DFT results

aqueous cleavage of the Si-O bond of Si(C(CH3)3)(OH)2-OSiH3 (a cluster model of a low-k film or a silane's monolayer) by OH⁻, associative pathway, 3 additional explicit waters, etchant concentration 1 mol/L by B3LYP-D4/C-PCM (remark: this method missed its lab check) -> Gibbs energy rise at 25 °C (between the two points that set ωB97M-V's barrier) 86.6 kJ/mol
aqueous cleavage of the Si-O bond of SiH(OH)2-OSiH3 (a cluster model of hydrogen silsesquioxane) by acid hydrolysis with H3O⁺, associative pathway, 3 additional explicit waters, etchant concentration 1 mol/L by B3LYP-D4/C-PCM (remark: this method missed its lab check; probably too high, as the hydronium must stay beside the bond) -> Gibbs energy rise at 25 °C (between the two points that set ωB97M-V's barrier) 93.4 kJ/mol
NH3-mediated Ge–Si bond scission in the SiGe model cluster Ge(SiH3)(OH)2-SiH3 in water, direct reaction in 1 M etchant without forming an adduct, 3 extra explicit solvent waters by B3LYP-D4/C-PCM (remark: this method missed its lab check; ωB97M-V's barriers for Ge and SiGe are far above those from measured etch rates) -> Gibbs energy rise at 25 °C (between the two points that set ωB97M-V's barrier) 136.5 kJ/mol
the aqueous cleavage of the Si-H bond of SiH(GeH3)F-H (a cluster model of SiGe) by OH⁻, 3 further explicit waters, etchant at 1 mol/L, associative path by B3LYP-D4/C-PCM (remark: this method missed its lab check; rough, as its top isn't a saddle) -> Gibbs energy rise at 25 °C (between the two points that set ωB97M-V's barrier) 56.4 kJ/mol
rupture of the silicon–oxygen bond of the low-k organosilicate model compound Si(CH3)3-OSiH3 by the F⁻ anion in an aqueous medium, associative pathway, 3 additional explicit waters, etchant concentration 1 mol/L by B3LYP-D4/C-PCM (remark: this method missed its lab check) -> Gibbs energy rise at 25 °C (between the two points that set ωB97M-V's barrier) 99.6 kJ/mol
the aqueous cleavage of the Si-Si bond of SiHF2-SiH3 (a cluster model of silicon) by HF, 3 further explicit waters, etchant at 1 mol/L, associative path by B3LYP-D4/C-PCM (remark: this method missed its lab check) -> Gibbs energy rise at 25 °C (between the two points that set ωB97M-V's barrier) 100.0 kJ/mol
B–O cleavage of [B(OH)3-OSiH3]⁻(aq) by HF2⁻(aq) (borosilicate glass cluster model), reactants plus 3 explicit H2O, etchant conc. 1 M, dissociative mechanism by B3LYP-D4/C-PCM (remark: this method missed its lab check; continuum solvation is poor at so high a charge) -> Gibbs energy rise at 25 °C (between the two points that set ωB97M-V's barrier) 36.6 kJ/mol
aqueous cleavage of the Si-O bond of Si(OH)2-O in the ring Si(OH)2O(Si(OH)2O)2 (a cluster model of strained SiO2) by H3PO4, associative pathway, 3 additional explicit waters, etchant concentration 1 mol/L by B3LYP-D4/C-PCM (remark: this method missed its lab check) -> Gibbs energy rise at 25 °C (between the two points that set ωB97M-V's barrier) 55.3 kJ/mol
the aqueous cleavage of the Si-O bond of SiF3-OPO(OH)2 (a cluster model of phosphosilicate glass) by water, 3 further explicit waters, in pure water, associative path by B3LYP-D4/C-PCM (remark: this method missed its lab check) -> Gibbs energy rise at 25 °C (between the two points that set ωB97M-V's barrier) 24.8 kJ/mol
aqueous cleavage of the Si-O bond of Si(CH3)(OCH3)(CH2OC(O)(C(CH3)(=CH2)))-OCH3 by acid hydrolysis with H3O⁺, associative pathway, 3 additional explicit waters, etchant concentration 1 mol/L by B3LYP-D4/C-PCM (remark: this method missed its lab check; probably too high, as the hydronium must stay beside the bond) -> Gibbs energy rise at 25 °C (between the two points that set ωB97M-V's barrier) 72.2 kJ/mol
wet-etch step in which aqueous HF cleaves the Ge-H bond of SiGe (modeled as the cluster Ge(SiH3)2(OH)-H), associative pathway, 3 additional explicit waters, etchant concentration 1 mol/L by B3LYP-D4/C-PCM (remark: this method missed its lab check; ωB97M-V's barriers for Ge and SiGe are far above those from measured etch rates) -> Gibbs energy rise at 25 °C (between the two points that set ωB97M-V's barrier) 124.9 kJ/mol
Ge-H bond cleavage in Ge(SiH3)(OH)2-H (SiGe cluster model) by aqueous HF2⁻, associative pathway, 3 additional explicit waters, etchant concentration 1 mol/L by B3LYP-D4/C-PCM (remark: this method missed its lab check; ωB97M-V's barriers for Ge and SiGe are far above those from measured etch rates) -> Gibbs energy rise at 25 °C (between the two points that set ωB97M-V's barrier) 117.3 kJ/mol
hydrolytic Si–O scission in aqueous acid (H3O⁺) of the Si(OH)3-OGe(OH)3 cluster representing the oxide of SiGe, associative pathway, 3 additional explicit waters, etchant concentration 1 mol/L by B3LYP-D4/C-PCM (remark: this method missed its lab check; probably too high, as the hydronium must stay beside the bond) -> Gibbs energy rise at 25 °C (between the two points that set ωB97M-V's barrier) 85.7 kJ/mol
cleavage of the In–N bond by aqueous F⁻ in the In(OH)F(H2O)-NHIn(OH)2(H2O) cluster model of InN, 3 additional explicit H₂O, etchant at 1 mol L⁻¹, path starting with binding of the new group at the metal center by B3LYP-D4/C-PCM (remark: this method missed its lab check; the metal has fewer neighbors than in many solids, so may react far more easily than its film; the metal may hold too few waters; ωB97M-V's barriers on metals are below measured ones; forms with a further bridge, which can be much lower, were left out) -> Gibbs energy rise at 25 °C (between the two points that set ωB97M-V's barrier) 71.0 kJ/mol
aqueous cleavage of the Hf-O bond of HfF3-OSi(OH)3 (a cluster model of a silicate of Hf) by water, pure-water hydrolysis, 3 explicit water molecules added by B3LYP-D4/C-PCM (remark: this method missed its lab check; rough, as its top isn't a saddle; the metal has fewer neighbors than in many solids, so may react far more easily than its film; the metal may hold too few waters; ωB97M-V's barriers on metals are below measured ones; forms with a further bridge, which can be much lower, were left out) -> Gibbs energy rise at 25 °C (between the two points that set ωB97M-V's barrier) 65.0 kJ/mol
cleavage of the Hf–O bond by aqueous H2PO4⁻ in the Hf(OH)3-OHf(OH)3 cluster model of HfO2, 3 additional explicit H₂O, etchant at 1 mol L⁻¹, path starting with binding of the new group at the metal center by B3LYP-D4/C-PCM (remark: this method missed its lab check; the metal has fewer neighbors than in many solids, so may react far more easily than its film; the metal may hold too few waters; ωB97M-V's barriers on metals are below measured ones; forms with a further bridge, which can be much lower, were left out) -> Gibbs energy rise at 25 °C (between the two points that set ωB97M-V's barrier) 58.8 kJ/mol
aqueous cleavage of the In-N bond of [In(OH)3-NH2]⁻ (a cluster model of InN in an alkali) by F⁻, 3 additional explicit H₂O, etchant at 1 mol L⁻¹, path starting with binding of the new group at the metal center by B3LYP-D4/C-PCM (remark: this method missed its lab check; continuum solvation is poor at so high a charge; the metal has fewer neighbors than in many solids, so may react far more easily than its film; the metal may hold too few waters; ωB97M-V's barriers on metals are below measured ones) -> Gibbs energy rise at 25 °C (between the two points that set ωB97M-V's barrier) 29.2 kJ/mol
aqueous-phase oxidation by the HO2⁻ anion of the Si–H bond in SiGeSn modeled as a Si(SiH3)(SnH3)(OH)–H cluster, 3 more waters included explicitly, 1 mol dm⁻³ etchant, oxidation proceeds stepwise by B3LYP-D4/C-PCM (remark: this method missed its lab check) -> Gibbs energy rise at 25 °C (between the two points that set ωB97M-V's barrier) 67.6 kJ/mol
Si–N hydrolysis (cluster: Si(CH3)2(NH2)-NHSiH3, model for: SiCN, reagent and solvent: water), neat H₂O, direct path not via an adduct, 3 added explicit H₂O by B3LYP-D4/C-PCM (remark: this method missed its lab check; a lower path may exist; ωB97M-V's Si-N barriers are far below those from measured etch rates) -> Gibbs energy rise at 25 °C (between the two points that set ωB97M-V's barrier) 116.0 kJ/mol
the aqueous cleavage of the Ti-N bond of Ti(NH2)3-NHTi(NH2)3 (a cluster model of a nitrogen-rich nitride of Ti) by HF, 3 further explicit waters, etchant at 1 mol/L, a path on which the metal first binds the new group by B3LYP-D4/C-PCM (remark: this method missed its lab check; the metal has fewer neighbors than in many solids, so may react far more easily than its film; the metal may hold too few waters; ωB97M-V's barriers on metals are below measured ones; forms with a further bridge, which can be much lower, were left out) -> Gibbs energy rise at 25 °C (between the two points that set ωB97M-V's barrier) 31.8 kJ/mol
Ge–O scission in SiGe oxide by F⁻(aq) (cluster model: Ge(OH)3-OSi(OH)3), associative pathway, 3 additional explicit waters, etchant concentration 1 mol/L by B3LYP-D4/C-PCM (remark: this method missed its lab check) -> Gibbs energy rise at 25 °C (between the two points that set ωB97M-V's barrier) 51.6 kJ/mol
aqueous Si–N bond cleavage in Si(NH2)F2-NHSiH3 (Si3N4 cluster model) by H2O with the assistance of H3PO4, associative pathway, 3 additional explicit waters, etchant concentration 1 mol/L by B3LYP-D4/C-PCM (remark: this method missed its lab check; probably overstates the barrier, as another protonated group would leave first; ωB97M-V's Si-N barriers are far below those from measured etch rates) -> Gibbs energy rise at 25 °C (between the two points that set ωB97M-V's barrier) 60.1 kJ/mol
the aqueous cleavage of the Ge-H bond of Ge(SiH3)F2-H (a cluster model of SiGe) by HF2⁻, 3 further explicit waters, etchant at 1 mol/L, associative path by B3LYP-D4/C-PCM (remark: this method missed its lab check; ωB97M-V's barriers for Ge and SiGe are far above those from measured etch rates) -> Gibbs energy rise at 25 °C (between the two points that set ωB97M-V's barrier) 117.1 kJ/mol
Ge-H bond cleavage in Ge(SiH3)F2-H (SiGe cluster model) by aqueous OH⁻, associative pathway, 3 additional explicit waters, etchant concentration 1 mol/L by B3LYP-D4/C-PCM (remark: this method missed its lab check; rough, as its top isn't a saddle; ωB97M-V's barriers for Ge and SiGe are far above those from measured etch rates) -> Gibbs energy rise at 25 °C (between the two points that set ωB97M-V's barrier) 138.0 kJ/mol